First-principles data

| compound | symmetry | case | functional | remark | result |
|---|---|---|---|---|---|
| NiAs-type PtSn | P63/mmc | Y substituting for Pt, 1 in 16 | PBEsol | doubtful | substitutional energy 1.34 eV |
| Zn₂Al₃ (0001) surface | P3̄m1 | 11.5 Å thick layer | HSE06 | - | work function φ 3.90 eV |
| TaSn₃S₂Se₆ | P3m1 | neutral vacancy on the sulfur sublattice (next to 3 Ta), simulation box of 36 atoms | r2SCAN | - | density of electronic states g(E) within roughly 0.4 eV on either side of the Fermi level 0.191 states/eV per atom |
| Na2PtTe2 | Cmc21 | neutral Na vacancy (7-fold site), 30-atom cell, from the pure elements | PET-MAD-S 1.6+D3(BJ) (machine-learned potential) | - | formation energy 2.04 eV |
| Ga2AlAs3 | R3 | Cd substituting for Al (site 2 of 2), 1 in 4 | LDA | - | computed energy gap between occupied and unoccupied states 0.000 eV |
| Cs₂PdSb₂ | Cmcm | - | PBEsol | - | formation energy -0.50 eV per atom |
| Mg₄CdBeS₃Te₃ | Cm | - | r2SCAN | - | average distance from Cd to its 4 nearest neighbors 2.627 Å; average distance from Mg to its 4 nearest neighbors 2.643 Å |
| Pd₃In₂S₂ | R3̄m | neutral oxygen in an interstitial position, simulation box of 28 atoms | HSE06 | - | density of electronic states g(E) within roughly 0.4 eV on either side of the Fermi level 0.294 states/eV per atom |